DFT results

[HSE03] TiSi2O6 in C222, #21, neutral Va_{Si} center, simulation box of 36 atoms: theoretical widest gap near the Fermi level = 4.075 eV, theoretical gap between filled and empty levels = 4.075 eV